DFT results

Task: estimate the r²SCAN+rVV10 result for Cl4N2Tc (I4/m, #87).
Answer: ρ_calc 2.95 g/cc, decomposition energy ΔEd (compound minus competing phases) 152 meV per atom and energy of cohesion 3.67 eV/atom

Q: What does r²SCAN+rVV10 give for BaAu2Se2 (Fmmm)?
A: The ρ_calc is 8.78 g/cc, the decomposition energy ΔEd (compound minus competing phases) is 47 meV per atom and the energy of cohesion is 4.00 eV/atom.

Q: What does DFT (PBE) give for PdPtSc2 (Fm-3m, #225)?
A: The ρ_calc is 9.00 g/cc, the decomposition energy ΔEd (compound minus competing phases) is -23 meV per atom, the energy of cohesion is 5.45 eV/atom and the density of states at the Fermi energy is 0.64 per eV per atom.

Q: What does r²SCAN+U give for LiO2V (I4_1/amd, #141)?
A: The ρ_calc is 4.18 g/cc and the decomposition energy ΔEd (compound minus competing phases) is -41 meV per atom.
Experiment gives LiO2V (R-3m) a density of 4.4 g/cm³.

Task: estimate the r²SCAN+U result for AsKNiO4 (R-3, #148).
Answer: ρ_calc 3.81 g/cc

Q: What does DFT (PBE) give for F6Rb3Sc (Fm-3m, #225)?
A: The ρ_calc is 3.32 g/cc, the decomposition energy ΔEd (compound minus competing phases) is 27 meV per atom and the energy of cohesion is 4.60 eV/atom.

Task: estimate the r²SCAN+U result for Fe3MgO5 (Cmcm, #63).
Answer: ρ_calc 5.03 g/cc

Q: What does DFT (PBE) give for ErRhSn (P-62m, #189)?
A: The ρ_calc is 10.32 g/cc, the decomposition energy ΔEd (compound minus competing phases) is -96 meV per atom and the density of states at the Fermi energy is 0.65 per eV per atom.

Task: estimate the r2SCAN meta-GGA result for Mg2P2O7·2H2O (P1).
Answer: ρ_calc 2.85 g/cc and energy of cohesion 4.79 eV/atom

Task: estimate the r2SCAN meta-GGA result for GaMnPt (F-43m, #216).
Answer: ρ_calc 10.01 g/cc, decomposition energy ΔEd (compound minus competing phases) 107 meV per atom, energy of cohesion 4.47 eV/atom and density of states at the Fermi energy 0.43 per eV per atom

Q: What does r2SCAN meta-GGA give for Na4Ni3O8Te (R-3m, #166)?
A: The ρ_calc is 5.07 g/cc and the energy of cohesion is 4.17 eV/atom.

Task: estimate the r2SCAN meta-GGA result for Fe3RuSi4 (R3, #146).
Answer: ρ_calc 6.82 g/cc, decomposition energy ΔEd (compound minus competing phases) 21 meV per atom, energy of cohesion 5.22 eV/atom and density of states at the Fermi energy 0.46 per eV per atom

Task: estimate the DFT (PBE) result for Ba3GeO5 (I4/mcm).
Answer: ρ_calc 5.86 g/cc, decomposition energy ΔEd (compound minus competing phases) 8 meV per atom and energy of cohesion 5.26 eV/atom
Experiment gives Ba3GeO5 (tetragonal) a density of 5.79 g/cm³.

Task: estimate the r2SCAN meta-GGA result for As2La (P2_1/c, #14).
Answer: ρ_calc 6.28 g/cc, decomposition energy ΔEd (compound minus competing phases) -12 meV per atom and energy of cohesion 4.46 eV/atom
Experiment gives As2La (high-temperature As2La type (above 750 C), C2/c) a density of 6.389 g/cm³ (B2/b setting, gamma = 135.16 deg, X-ray diffraction).

Task: estimate the r2SCAN meta-GGA result for MnS (P3m1).
Answer: ρ_calc 3.39 g/cc, decomposition energy ΔEd (compound minus competing phases) -96 meV per atom and energy of cohesion 4.21 eV/atom
In experiments on MnS (phase not stated), the cohesive energy is 185 kcal/mol (four-coordinate structure). In experiments on MnS (rock salt, Fm-3m), the density is 4.0546 g/cm³ (298 K, X-ray density).

Q: What does r2SCAN meta-GGA give for B2LaRu2 (Fddd, #70) (spin-restricted)?
A: The ρ_calc is 7.97 g/cc, the energy of cohesion is 6.37 eV/atom and the density of states at the Fermi energy is 0.38 per eV per atom.